DFT results

| Formula | Space group | Theory | Computed E_gap [eV] |
|---|---|---|---|
| AgCaAs | P63mc | WC | 0.28 |